1. CrScO₄ (I4₁/amd, No. 141), Mn incorporated on the Cr sublattice, 1 in 6: N12 electronic DOS in a window of about ±0.4 eV centered on the Fermi energy 0.374 states/eV per atom, spin polarization ratio near the Fermi energy 81.65 %, net spin magnetic moment per cell 6.923 μB, largest local spin magnetic moment μ_spin 1.524 μB
2. Ru5Rh7 (P2/m), Au substituting for Rh (next to 5 Rh and 7 Ru), 1 in 14: WC electronic DOS in a window of about ±0.4 eV centered on the Fermi energy 1.104 states/eV per atom
3. Cr₄V₃ (R3m, No. 160), Ta incorporated on the vanadium sublattice (site 1 of 3), 1 in 12: r2SCAN+rVV10 electronic DOS in a window of about ±0.4 eV centered on the Fermi energy 0.807 states/eV per atom
4. Al₄Y₃Ge₂ (P31m, No. 157), Ga incorporated on the Ge sublattice, 1 in 6: r2SCAN+SOC electronic DOS in a window of about ±0.4 eV centered on the Fermi energy 0.398 states/eV per atom
5. Fe₂Zr₃Si₃ (Cmcm, No. 63): vdW-DF2 electronic DOS in a window of about ±0.4 eV centered on the Fermi energy 0.849 states/eV per atom
6. Pd₉NbHf₂ (P4/mmm, No. 123), Ti incorporated on the Hf sublattice, 1 in 4: HSE06 electronic DOS in a window of about ±0.4 eV centered on the Fermi energy 0.302 states/eV per atom, spin polarization ratio near the Fermi energy 38.51 %, net spin magnetic moment per cell 2.387 μB, largest local spin magnetic moment μ_spin 1.316 μB
7. Pt₂MgSrSi₂ (P3̄m1, No. 164): r2SCAN+SOC electronic DOS in a window of about ±0.4 eV centered on the Fermi energy 0.365 states/eV per atom
8. Ir₂Si (Pnma, No. 62), Zn incorporated on the Si sublattice, 1 in 8: LDA electronic DOS in a window of about ±0.4 eV centered on the Fermi energy 0.502 states/eV per atom